Calculated properties

## MgBe3O4 [P3m1]
DFT-PBE results
calculated band gap: 4.68 eV

## monoclinic HfSnI8 [#3]
DFT-HSE06 results
calculated band gap: 1.19 eV

## monoclinic PtCoNi2Ge2Si2 [#6], biaxially strained by -1.5% in the (010) plane, cell otherwise fixed
DFT-PBE results
calculated band gap: 0.00 eV

## orthorhombic Si2N2O [#36], -2% uniaxial deformation along [100]
DFT-HSE06 results
calculated band gap: 6.59 eV